Computed values

| Formula | System | Method | Remark | Isotropic hyperfine parameter a for ²⁷Al [MHz] | ²⁷Al dipolar hyperfine coupling b (A_∥ = a_iso + 2b) [MHz] |
|---|---|---|---|---|---|
| wurtzite aluminium nitride | (Zr_{Al} + Hf_{Al}) complex, charge -1, spin 1/2, about Cs symmetry, nucleus: Al with 4 N at 1.87 to 1.89 Å, 2.82 Å from the atom with the most spin, mean of 2 alike | r2SCAN on HSE06 geometries | the isotropic part lacks core polarization | 0.60 | 2.40 |